Calculated properties

Crystal  Space group  System  Functional  Remark  Result
rhombohedral Cu2NiCo(11-20) surface  R-3m, No. 166  4.9 Å film  DFT (PBEsol)  -  net spin moment 0.55 μB/atom
cubic TaCs2Br6(110) surface  Fm-3m, No. 225  11.3 Å film  r2SCAN meta-GGA  -  surface energy per unit area 0.12 J/m^2
monoclinic ZrHfS4  C2/c, No. 15  -  HSE06+D3  -  mean atomic volume 23.0 Å³/atom
rhombohedral Ni3TiSi8  R-3m, No. 166  Co_Ni (site 2 of 2), 1 in 12  r2SCAN meta-GGA  -  unit-cell edge length a 3.719 Å; c lattice constant 41.37 Å; mean dopant-site bond length (CN = 8) 2.297 Å; per-atom volume change ΔV/V0 -0.287 %
tetragonal RuCs4O4  I4/m, No. 87  -  HSE06 hybrid DFT  not the ground state  highest spin moment of any atom 1.176 μB
rhombohedral CaPS3  R-3, No. 148  ultrathin sheet, 1 layer  r²SCAN+D3(BJ)  -  harmonic average of the effective mass of holes over crystal directions 1.976 mₑ
Cd7ZnSe5Te3  P3m1  neutral Cd vacancy (site 5 of 7), 48-atom cell  HSE06 hybrid DFT  doubtful  calculated maximum bandgap in the neighbourhood of the Fermi energy 0.749 eV; total magnetic moment per cell 0.000 μB
tetragonal Al3ZnY4(110) surface  P4/mmm, No. 123  5.0 Å film  r2SCAN meta-GGA  -  vacuum work function 3.07 eV
trigonal Al2Ni3PdHf2(11-20) surface  P3m1, No. 156  4.1 Å film  DFT (PBEsol)  -  near-Fermi-level density of states (DOS, window half-width ≈ 0.2 eV) 0.758 states/eV per atom
RaO  P63/mmc  (11-20) surface, 7.8 Å film  r2SCAN meta-GGA  -  VBM depth below vacuum 2.02 eV
cubic La3CaSe4  Pm-3m, No. 221  neutral Vac_Ca, 32-atom cell, from the pure elements  DFT (PBEsol)  -  formation enthalpy 1.74 eV
Ca4IrO6  R-3c  Ge substituting for O, 1 in 24  r2SCAN meta-GGA  -  unit-cell edge length a 9.236 Å; c lattice constant 11.46 Å; average nearest-neighbor distance at the doped site 1.854 Å; per-atom volume change ΔV/V0 2.817 %